Simulation summary

compound  space group  system  method  remark  result
a-InGaZnO (In:Ga:Zn = 3:2:1)  -  O atom (bonded to 3 In, 1 Ga and 1 Zn at 1.96 to 2.47 Å), no defects, quench #4  DFT (r2SCAN)  such values missed their lab check; a learned potential made the glass  electric quadrupole coupling constant C_Q of the O-17 nucleus -2.44 MHz; EFG tensor asymmetry 0.44
β-Si3N4  P6_3/m  vacancy-hydrogen pair (V_N–H_i), N site surrounded by 3 Si atoms averaging 1.73 Å away, m_tot(q = 0) = 0 μB, m_tot(q = -1) = 1 μB, q = -1 not in its ground-state configuration  DD-r2SCAN  one charge is never the lowest (negative U); such values missed their lab check  energy released on relaxing charge state 0 from the equilibrium geometry of charge state -1 to its own 0.92 eV; electron–phonon coupling strength (Huang–Rhys factor) in charge state 0, from the geometry of charge state -1 18; ħω_eff, charge state q = 0, along the 0/-1 configuration coordinate 44 meV; energy released on relaxing charge state -1 from the equilibrium geometry of charge state 0 to its own 0.86 eV; electron–phonon coupling strength (Huang–Rhys factor) in charge state -1, from the geometry of charge state 0 17; ħω_eff, charge state q = -1, along the 0/-1 configuration coordinate 43 meV
zinc-blende GaP  -  tellurium-vacancy pair (Te_P–V_Ga), charge -1, spin 1/2, about Cs symmetry, nucleus: P with 3 Ga at 2.35 Å, with the most spin  PBEsol on HSE06 geometries  -  net spin within the atom's Voronoi cell 0.449 electrons
Mn6/MoS2 monolayer, freestanding, with 1 in 16 top S atoms vacant  -  lowest-energy geometry found, no chemical reaction with the support  DFT (PBEsol)  the same calculation in r2SCAN+rVV10 missed its lab check; each separated part has a vacancy of its own; rests on an intact structure that is metastable against reacting with the surface; the program warned about an electronic state; a cluster changed between flat and heaped in this method; its magnetic state differs between methods; the flat form isn't level  energy cost of splitting off one atom as an isolated adatom -0.74 eV; fragmentation energy, N → 3 + 3 atoms, both fragments adsorbed 0.56 eV
Ni72Al18C10 as a non-crystalline solid  -  quenched melt, initial moments set parallel  DFT (PBEsol)  some light atoms bonded to each other; a learned potential made the glass  shortest C–C nearest-neighbor distance 1.46 angstrom; separation of the closest C–Al pair 2.18 angstrom; separation of the closest C–Ni pair 1.79 angstrom; shortest Al–Al nearest-neighbor distance 2.58 angstrom; separation of the closest Al–Ni pair 2.25 angstrom; shortest Ni–Ni nearest-neighbor distance 2.24 angstrom
Si(100)-(2×1), with one H on each dimer atom  -  reaction Si-H* + MnCp2 → Si-Mn(C5H5)* + CpH (ligand exchange on a hydrogen-ended surface), 1.18 nm² cell  r2SCAN+rVV10  its electronic state is in doubt; the saddle covers only a later part of the step  transition-state interatomic distance of the H–C bond made in the reaction 1.34 angstrom; transition-state interatomic distance of the Mn–Si bond made in the reaction 2.38 angstrom; TS bond length of the Si–H bond that is cleaved 2.78 angstrom; TS bond length r(Mn–C), shortest of 5 bonds broken in the reaction 2.05 angstrom; length of the longest of 5 scissile Mn–C bonds in the TS geometry 2.43 angstrom; lower limit of the transition-state imaginary frequency 349 1/cm
amorphous Ta2O5 with a surface OH concentration of 4.7 × 10¹⁴ cm⁻²  -  etch step *Ta + *OH + HI(g) → *Ta-I + H2O(g) (HI turning OH into H2O), initial-state d(Ta–O) = 1.86, 1.90, 1.93, 1.97, 2.16, 2.17 Å, 1.27 nm² surface cell  rev-vdW-DF2//r2SCAN+rVV10  not checked against measurements; a better way to the gas may need less; a higher saddle may lie on the way; one patch of a glass that a learned potential made; the saddle covers only a later part of the step; the surface is metastable, as it has a lower form  overall Ea (max. rise from any state to a later one, incl. desorption) 0.51 eV
the reaction Al(dmap)Cl* → AlCl* + dmap* on Al-terminated Ni2Al3(10-11)  -  dmap: 1-dimethylamino-2-propoxide  harmonic transition-state theory on optB88-vdW//rev-vdW-DF2  the same calculation in rev-vdW-DF2 missed its lab check on barriers; DFT didn't follow the whole path  log₁₀ of the forward rate constant kf (s⁻¹) at 200 °C -0.1; log₁₀ of the forward rate constant kf (s⁻¹) at 300 °C 2.2; log₁₀ of the forward rate constant kf (s⁻¹) at 400 °C 3.8; common logarithm of the rate constant of the back reaction in s⁻¹ per site, at 300 °C and unit coverages 2.0
A-type La2O3  -  fluorine-vacancy pair (F_O–V_O), charge -3, spin 1, on the O site with 6 La at a mean 2.73 Å and the O site with 4 La at a mean 2.39 Å, about C1 symmetry, nucleus: La with 6 O at 2.41 to 2.94 Å, 3.71 Å from the atom with the most spin  r2SCAN on HSE06 geometries  hardly checked against measurements for such a metal; the ground state is unsure; the orbital term is left out, and may be large; the isotropic part lacks core polarization  ¹³⁹La isotropic hyperfine coupling constant -14.9 MHz; anisotropic ¹³⁹La hyperfine coupling constant b (A∥ = a + 2b) -3.21 MHz
GeS2 with an amorphous structure  -  reaction S-S + HCl → S-Cl + H-S of one molecule with one S-S bond, at one 2.06 Å bond picked for a low transition state, with the attacked S bonded to 1 S and 1 Ge, and the leaving S to 2 S at an angle of 107° to the bond  PBE0-D3(BJ) on r2SCAN+rVV10 geometries  barely checked against measurements; a learned potential made the glass; probably about 0.2 eV too low, to judge by coupled cluster on molecules; the highest of 3 saddles; a higher saddle may lie on the way  transition-state energy relative to the gas-phase molecule and pristine glass 1.23 eV; ETS − E(lowest state of the molecule beside the bond) 1.41 eV
amorphous indium gallium oxide with an atomic In:Ga ratio of 1:2  -  24 In atoms, no defects, quench #8  DFT (r2SCAN)  not checked against measurements; a learned potential made the glass  mean initial-state ΔEB(In 1s) for the 14 sites with In–O coordination number 5 (zero at the mean of all In sites) 0.02 eV; mean initial-state ΔEB(In 1s) for the 9 sites with In–O coordination number 6 (zero at the mean of all In sites) -0.10 eV
clean buckled-dimer Ge(100)-p(2×2)  -  reaction ZnEt2 → ZnEt* + Et* (dissociative adsorption), surface cell area 1.28 nm²  r2SCAN+rVV10  this method missed its lab check on barriers; no saddle was found; the barrier from the intact adsorbed state is unknown  activation barrier relative to the start of the reaction pathway 0.00 eV
antipolar orthorhombic Pbca Hf0.5Zr0.5O2 with a strontium cation fraction of 3.12% and a compensating oxygen-vacancy concentration of 1.56% of O sites  -  on a (001) polar-phase template at +2% epitaxial strain, in its own energetically favored orientation, one Zr16Hf15SrO63 quasirandom configuration  r2SCAN+rVV10  -  effective number of nearest neighbors of O 3.3; d_mean(O), bond length 2.148 angstrom
gaseous CoCl2(thf)⁻  -  triplet, in loosely held pieces, anion of: dichloro(tetrahydrofuran)cobalt  ωB97X-D3(BJ)  -  Hirshfeld charge of the cobalt atom -0.05 e; Hirshfeld charge per Cl atom -0.42 e; Hirshfeld spin population ρ_spin(Co) 1.93; Hirshfeld spin population per Cl atom 0.04
Hf0.25Zr0.75O2:Ca (Pca2₁, 3.12% cation-site substitution, 1.56% of O sites vacant for charge balance)  -  stress-free, one Zr24Hf7CaO63 SQS, homogeneous ferroelectric reversal along the tetragonal-mediated path  r2SCAN+rVV10  not checked against measurements  energy barrier to polarisation reversal, ΔEb 38.2 meV per formula unit; reaction energy of polarization switching, E_final − E_initial, without dopant rearrangement 16.2 meV per formula unit; ferroelectric polarization Ps along c, half of the total reversal 2P_s 48.6 μC cm⁻²
pristine C54 TiSi2(001)  -  surface Si atom (bonded to 4 Ti and Si, and to Ti of the adsorbate; level with the adsorbate-free surface's top heavy atom; one of 2 alike) beside intact adsorbed Ti(OiPr)4, adsorbed at a surface density of 0.64 × 10¹⁴ per cm²  PBEsol ΔSCF on r2SCAN+rVV10 geometries  its lab check passed, but had no case like this; the thin slab distorts; the surface is metastable, as it has a lower form  Si 2p3/2 core-level binding energy relative to EF (calibrated against one experimental peak) 99.13 eV; Si 2p3/2 binding energy shift relative to the substrate peak -0.03 eV
α-quartz SiO2  -  fluorine-hafnium pair (F_O–Hf_Si), charge state 0, total spin 1/2, approximate point group C1  r2SCAN on HSE06 geometries  this charge is never the stable one  net spin magnetization summed over all F sites 0.13 electrons; net spin magnetization summed over all Hf sites 0.15 electrons; net spin magnetization summed over all O sites 0.24 electrons; net spin magnetization summed over all Si sites 0.48 electrons
unfunctionalized GaN(10-10)  -  ordered monolayer of the phosphonic acid C12H11O3P (R-PO(OH)2 → RPO3H* + H*, R = biphenyl-4-yl, H* on a surface anion)  BEEF-vdW on rev-vdW-DF2 geometries  not checked against measurements; a small difference, which magnifies errors; at one density or more, protons moved, so the layer isn't quite the equation's product  differential reaction energy per molecule from 2.43 to 3.04 molecules/nm² (negative = favorable) -6.1 eV; differential reaction energy per molecule from 3.04 to 4.06 molecules/nm² (negative = favorable) -1.7 eV
Pt monomer at an A step (square microfacet) on Rh(111)  -  -  transition-state theory on r2SCAN+rVV10 with PBEsol's prefactor  this method missed its lab check on barriers; the slab's magnetism may be an artefact  k_hop,down per path (T = 25 °C) 1200 s⁻¹; k_hop,down per path (T = 100 °C) 83000 s⁻¹; k_hop,down per path (T = 250 °C) 9.9e+06 s⁻¹; k_hop,down per path (T = 400 °C) 1.4e+08 s⁻¹
RhSi  Pnma  Ir on Rh's site  optB86b-vdW on r2SCAN geometries  not checked against measurements  dissolution energy of Ir with elemental bulk Ir and Rh as reference states 0.22 eV
α-Al2O3  -  calcium-chlorine pair (Ca_Al–Cl_O), charge +2, spin 1, about C1 symmetry, nucleus: Al with 6 O at 1.80 to 2.11 Å, 5.9 Å from the atom with the most spin  hybrid DFT (HSE06)  the sign means little, as η is near 1  quadrupole coupling constant CQ(²⁷Al) -6.14 MHz; asymmetry parameter of the electric-field-gradient (EFG) tensor 0.93
tungstenite (WS2)  P6_3/mmc  sulfur monovacancy, μ_tot(q = 0) = 0 μB, μ_tot(q = -1) = 1 μB  DFT (r2SCAN)  -  total mass-weighted distortion ΔQ (0/-1) 1.74 amu^½ Å; maximum atomic displacement between charge states 0 and -1 0.07 angstrom
NH3_ads → NH2_ads + H_ads on silicon-terminated Mo5Si3(110)  -  -  harmonic transition-state theory on RPBE//rev-vdW-DF2  -  log₁₀ of the forward rate constant kf (s⁻¹) at 200 °C 3.0; log₁₀ of the forward rate constant kf (s⁻¹) at 300 °C 4.6; log₁₀ of the forward rate constant kf (s⁻¹) at 400 °C 5.7; common logarithm of the rate constant of the back reaction in s⁻¹ per site, at 300 °C and unit coverages -1.8; log10 of the probability of reaction per surface impingement from the gas at 300 °C -7.8
HfSiO4  I41/amd  F on O's site next to Y on Hf's site, charge 0, Cs symmetry  HSE06 at r2SCAN's lattice  -  length of the defect's F-Si bond 1.649 angstrom
gas-phase dissociative electron attachment e⁻ + PtMe2(PMe3) → PtMe2⁻ + PMe3  -  -  B2GP-PLYP-D3(BJ)//ωB97X-D3(BJ)  not checked against measurements  thermochemical threshold Eth(0 K) 1.10 eV
gas-phase reaction of SnCl4 with (CH3)3CNH2 to form Sn((CH3)3CNH)Cl3 by proton transfer and HCl elimination  -  -  transition-state theory with Eckart tunneling on PBE0-D3(BJ)//ωB97X-D3(BJ)  the same calculation in ωB97M-V missed its lab check on rates  log10 of the high-pressure-limit rate constant (cm³ molecule⁻¹ s⁻¹) at 100 °C -19.0; log10 of the high-pressure-limit rate constant (cm³ molecule⁻¹ s⁻¹) at 200 °C -18.1; log10 of the high-pressure-limit rate constant (cm³ molecule⁻¹ s⁻¹) at 300 °C -17.5; log10 of the high-pressure-limit rate constant (cm³ molecule⁻¹ s⁻¹) at 400 °C -17.1
vapor-phase conversion of W(CH3)6 and BH3 into WH(CH3)5 and BH2CH3 by exchange of ligands  -  -  PW6B95-D3(BJ)//ωB97X-D3(BJ) (ωB97X-V for some structures)  not checked against measurements  enthalpy of activation at 298 K (singlet pathway, from separated reactants) -11.4 kJ/mol
bare W(110) surface  -  C atom (bonded to H, 2 C and Mo, and to W of the surface; C-C 1.43 Å, C-Mo 2.26 Å, C-surface W 2.45 Å) of intact adsorbed Mo(C6H6)2, adsorbed at a surface density of 0.88 × 10¹⁴ per cm²  r2SCAN ΔSCF on r2SCAN+rVV10 geometries  its lab check passed, but had no case like this; partly dissociated, with a bond stretched by over 18%  C 1s core-level binding energy relative to EF (calibrated against one experimental peak) 284.88 eV
Ta monomer at an A step (square microfacet) on Pd(111)  -  -  transition-state theory on PBEsol  the same calculation in r2SCAN+rVV10 missed its lab check on barriers; the adatom is metastable, as it's lower once it enters or rearranges the surface; the prefactor is assumed, and may be tenfold off; only a scale, as the barrier is under 3 kT  Γ_hop per path on the terrace at 250 °C 2.2e+11 s⁻¹; Γ_hop per path on the terrace at 400 °C 3.9e+11 s⁻¹
3C-SiC  -  interstitial silicon, 3C polytype, charge +2, spin 1, about C3v symmetry, nucleus: Si with 4 C at 1.83 Å and 6 Si at 2.38 to 2.40 Å, part of the defect and with the most spin  PBEsol on HSE06 geometries  the ground state is unsure; the cell is far too small for this state  net spin within the atom's Voronoi cell 0.048 electrons
monoclinic ZrO2  P21/c  C on O's site next to Ca on Zr's site, charge -1, spin 1/2, on the O site with 3 Zr at a mean 2.09 Å, about C1 symmetry, nucleus: O with 3 Zr at 2.04 to 2.16 Å, 2.74 Å from the atom with the most spin  hybrid DFT (HSE06)  -  isotropic part of the ¹⁷O hyperfine tensor -8.20 MHz; anisotropic part b of the ¹⁷O hyperfine interaction (A∥ = a_iso + 2b) -3.80 MHz; net spin within the atom's Voronoi cell 0.030 electrons; s-orbital spin population in the atom's PAW sphere 0.001 electrons; p-projected spin magnetization within the atom's PAW sphere 0.017 electrons
amorphous In-Ga-Zn oxide (In:Ga:Zn = 2:1:2)  -  O atom (bonded to 1 In and 3 Zn; 3.33 Å from the defect) at an O vacancy (charge 0; the missing O was bonded to 2 Ga and 1 Zn; nearest metals Ga at 1.3 Å, Zn at 1.9 Å, Ga at 2.7 Å, Zn at 2.8 Å and In at 3.4 Å)  DFT (r2SCAN)  such values missed their lab check; a learned potential made the glass; includes a lasting rearrangement of the glass  electric quadrupole coupling constant C_Q of the O-17 nucleus 2.04 MHz; EFG tensor asymmetry 0.66